DFT results

| crystal | symmetry | system | functional | remark | result |
|---|---|---|---|---|---|
| ordered BeSn0.5Si0.5P2 | I-4 | indium at the silicon position, 1-in-5 replacement | DFT (r2SCAN) | - | a 5.289 angstrom; lattice constant c 10.60 angstrom; doped-site bond distance d_avg, averaged over the 4 nearest neighbours 2.511 angstrom; ΔV_atom/V_atom 1.650 % |
| YPdAs | P4/nmm | phosphorus at the arsenic position, 1-in-8 replacement | DFT (PBEsol) | - | substitutional energy -0.18 eV |
| Sn2BiSb3Te8 | Cm | neutral missing tellurium atom (site 5 of 8), 42-atom supercell | SCAN+rVV10 | - | calculated electronic gap between occupied and empty levels 0.102 eV |
| Ti2Se3(010) | P2_1/m | d_slab = 8.8 Å | DFT (r2SCAN) | - | N(E) within ~0.2 eV of EF 0.516 states/eV per atom |
| Sc4Se3S | Cmmm | B substituting for Se (site 2 of 2), 1 in 12 | DFT (r2SCAN) | - | a 7.627 angstrom; lattice parameter b 10.75 angstrom; lattice constant c 3.792 angstrom; doped-site bond distance d_avg, averaged over the 6 nearest neighbours 2.387 angstrom; ΔV_atom/V_atom -1.516 % |
| Ta2NbSiC4(11-20) | P3m1 | d_slab = 6.6 Å | SOGGA | - | WF 3.99 eV |
| SrScAgSSe2(110) | Cmcm | d_slab = 11.5 Å | hybrid DFT (HSE06) | - | E_vac − E_VBM 5.38 eV |
| Ba2MgAu4Ge3 | P-4m2 | neutral interstitial magnesium, 30-atom supercell | hybrid DFT (HSE06) | - | N(E) within ~0.4 eV of EF 0.318 states/eV per atom |
| Cu2WO5 | C2/m | sulfur at the oxygen position (4-fold site), 1-in-20 replacement | DFT (r2SCAN) | - | a 9.874 angstrom; lattice parameter b 6.682 angstrom; lattice constant c 8.349 angstrom; doped-site bond distance d_avg, averaged over the 4 nearest neighbours 2.268 angstrom; ΔV_atom/V_atom 7.175 % |
| Fr2ScAgCl6 | Fm-3m | - | DFT (PBEsol) | - | mean atomic volume 27.9 Å³ per atom |
| TiGa2 | I41/amd | - | vdW-DF-cx | doubtful: it includes the strain energy of another functional's geometry | ΔEf -0.47 eV atom⁻¹ |
| HgZn2O3(010) | Fdd2 | d_slab = 10.2 Å | optB88-vdW | - | calculated E_gap 0.74 eV |
| SrPtGe(001) | P2_13 | d_slab = 9.9 Å | DFT (r2SCAN) | - | calculated E_gap 0.00 eV |
| Mg2BrI3 | Pm | neutral I vacancy (site 1 of 3), 24-atom cell, from the pure elements | HSE06+D3(BJ) | doubtful: it includes the strain energy of another functional's geometry | formation enthalpy 4.16 eV |
| CoTeBr | Cm | neutral missing bromine atom, 36-atom supercell | hybrid DFT (HSE06) | doubtful: the run may have ended in a false, metastable or unconverged electronic or spin state | calculated maximum gap around the Fermi energy 0.781 eV; calculated electronic gap between occupied and empty levels 0.781 eV; largest single-site spin moment (m_max) 0.988 μ_B |
| CeAu4Zn2 | I4/mmm | - | DFT (r2SCAN) | - | N(E) within ~0.4 eV of EF 0.531 states/eV per atom; DOS spin polarization near EF 29.02 %; largest single-site spin moment (m_max) 0.924 μ_B |